First-principles data

Calculations on CoCuAl4O8 [F-43m] with DFT (r2SCAN) yield an electronic DOS in a window of about ±0.4 eV centered on the Fermi energy of 0.404 states/eV per atom, a degree of spin polarisation around E_F of -97.92 % and a maximum spin magnetic moment on a single atom of 2.635 μB.
With DFT-PBEsol, we obtain for LiNbRuSi [F-43m] a lowest optical phonon frequency at Γ (imaginary shown as negative) of 237.5 cm-1.
Calculations on ZnCoCr3AlSe8 [No. 160] with DFT-PBEsol (remark: not the ground state) yield a total magnetic moment per atom of 0.8 μB per atom.
With vdW-DF-cx, we obtain for Ag2CdZn3Ga2S8 [P1] (+1.5% uniaxial strain along [010]) a computed minimum vertical band gap of 1.618 eV.
Calculations on Ni8Zn [I4/mmm] (+2% uniaxial strain along [110]) with DFT-PBEsol yield an a-axis length of 7.443 angstrom, a unit cell dimension c of 3.462 angstrom, a crystallographic density D_x of 9.267 g/cm3, a mean NN distance of 2.434 angstrom, a distance from nickel to the closest atom in its first coordination shell of 2.414 angstrom and a largest Ni–ligand distance in the first coordination shell of 2.517 angstrom.
With DFT-PBEsol, we obtain for Hf6ZrTiAs2 [P4/mmm] an E_form of 0.1 eV atom⁻¹.
Calculations on Fe5Pt6Co intermetallic [No. 65] with PET-OMat-S (machine-learned potential) yield a G_Hill of 85.88 GPa, a Hill Young's modulus E_H of 224.5 GPa, a Hill-averaged Poisson ratio of 0.307, a longitudinal sound speed in the polycrystalline material of 4.532 km/s, a shear sound speed (polycrystalline) of 2.392 km/s and a Debye characteristic temperature from elastic data of 331.1 K.
With hybrid DFT (HSE06), we obtain for lead cadmium sulfide (Pb3Cd2S5) [No. 139] ((100)-plane biaxial strain: +0.75%) a computed bandgap of 1.1 eV.
With PET-OMat-S (machine-learned potential), we obtain for Ag9Cu intermetallic [No. 12] (remark: without LO-TO splitting) a maximum zone-center phonon frequency (no LO-TO splitting) of 173 cm-1.
Calculations on Hf3TiPt6 intermetallic [No. 38] with r2SCAN+rVV10 (remark: doubtful: it includes the strain energy of another functional's geometry) yield an E_form of -1.1 eV atom⁻¹.
With DFT (LDA), we obtain for LiNbO3-type ZnGeO3 [R3c] (-2.4% biaxial strain in the (11-20) plane, other dimensions held) a computed minimum vertical band gap of 2.228 eV.
With hybrid DFT (HSE06), we obtain for C [No. 12] (uniaxially strained by -0.5% along [100]) a computed minimum vertical band gap of 5.855 eV and a direction-averaged hole mass m_h (harmonic mean) of 0.487 mₑ. In experiments on unstrained C (diamond, Fd-3m), the smallest direct gap is 7.02 eV (single crystal, 295 K, reflectance) and the hole mass is 0.75 m_e (298 K).